DFT results

monoclinic AsBi5Po6Se3 (space group No. 8) by r2SCAN+D3(BJ) -> formation energy -0.22 eV per atom
KBr3 (space group P-1), (001) surface, 7.0 Å film by N12-SX -> electron affinity χ 3.46 eV
cubic AlAu2Hf3 (space group No. 227) by GGA-PBEsol -> calculated energy separation between the highest filled and lowest empty states 0.000 eV
cubic CuHfMgZn (110) (space group No. 216), 9.0-Å-thick slab by mBEEF (remark: doubtful: it includes the strain energy of another functional's geometry) -> surface energy γ 1.53 J m⁻²
monoclinic CuSTeY (space group No. 14) by PET-MAD-S 1.6+D3(BJ) (machine-learned potential) -> V/N 21.2 A^3/atom
orthorhombic Ag3Al2Ga (010) (space group No. 59), 4.4-Å-thick slab by GGA-PBEsol -> average DOS within approximately ±0.2 eV of the Fermi level 0.470 states/eV per atom
Ruddlesden-Popper Ba2O4Zr, palladium at the zirconium position, 1/5 substitution by PBEsol+DMFT -> largest paramagnetic-state d-shell local moment at long times 0.000 Bohr magnetons, highest instantaneous on-site magnetic moment of the d electrons 1.106 Bohr magnetons
tetragonal Ge2WZr2 (100) (space group No. 127), 6.8-Å-thick slab by BLYP (remark: doubtful: it includes the strain energy of another functional's geometry) -> surface energy γ 1.50 J m⁻²
CaMg2MnSe4 (space group Fmmm) by r2SCAN+rVV10 -> calculated width of the largest electronic gap close to EF 1.755 eV, calculated energy separation between the highest filled and lowest empty states 1.755 eV
Cu2Te2O5Cl2 (space group P-4), Br substituting for Cl, 1 in 8 by HSE06 hybrid DFT (remark: not the ground state; doubtful) -> calculated width of the largest electronic gap close to EF 2.962 eV
Zr3Ti2Ag (space group P4/mmm), (101) surface, 11.9 Å film by GGA-PBEsol -> electron work function 3.62 eV
rhombohedral Al3InP3Sb (space group No. 160), neutral aluminum vacancy (next to 1 P and 3 Sb), periodic cell with 32 atoms by HSE06 hybrid DFT -> calculated width of the largest electronic gap close to EF 0.428 eV, calculated energy separation between the highest filled and lowest empty states 0.000 eV
monoclinic Cd5Mg2S8Zn (space group No. 8), neutral native magnesium interstitial, periodic cell with 32 atoms by HSE06 hybrid DFT -> calculated width of the largest electronic gap close to EF 1.422 eV, calculated energy separation between the highest filled and lowest empty states 1.422 eV
trigonal Cu7Pt5 (space group No. 156) by PBEsol+SOC -> average DOS within approximately ±0.4 eV of the Fermi level 0.527 states/eV per atom
orthorhombic LaO3Yb (space group No. 62), neutral oxygen vacancy (4-fold site), periodic cell with 40 atoms by r2SCAN meta-GGA -> average DOS within approximately ±0.4 eV of the Fermi level 0.189 states/eV per atom
tetragonal Ba8Ca (100) (space group No. 139), 19.1-Å-thick slab by GGA-PBEsol -> electron work function 2.43 eV